Computed values

Formula, Space group, Functional, Remark, Result
LiEuPt2P2 (11-21) surface, No. 164, RPBE, -, DFT-RPBE N2 dissociation barrier relative to the adsorbed molecule 2.54 eV; DFT-RPBE N2 dissociation barrier starting from the gas-phase molecule 2.37 eV; RPBE energy of N2 fragments coadsorbed on neighboring sites 0.20 eV; RPBE energy of the N2 dissociation transition state relative to the gas-phase molecule and clean surface 2.37 eV; RPBE molecular adsorption energy of N2 -0.17 eV
Sm2Pd2Pb (201) surface, No. 127, RPBE, -, DFT-RPBE N2 dissociation barrier relative to the adsorbed molecule 2.15 eV; DFT-RPBE N2 dissociation barrier starting from the gas-phase molecule 1.99 eV; RPBE energy of N2 fragments coadsorbed on neighboring sites 0.62 eV; RPBE energy of the N2 dissociation transition state relative to the gas-phase molecule and clean surface 1.99 eV; RPBE molecular adsorption energy of N2 -0.16 eV
CeNiGa (101) surface, No. 62, RPBE, "on (101), nearest to Ni", DFT-RPBE N2 dissociation barrier relative to the adsorbed molecule 0.64 eV; RPBE energy of the N2 dissociation transition state relative to the gas-phase molecule and clean surface -0.02 eV; RPBE energy of N2 fragments coadsorbed on neighboring sites -1.77 eV
Er2MgCo2 (001) surface, No. 65, RPBE, "on the Er side of (001), nearest to Er", DFT-RPBE N2 dissociation barrier relative to the adsorbed molecule 1.42 eV; RPBE energy of N2 fragments coadsorbed on neighboring sites -3.09 eV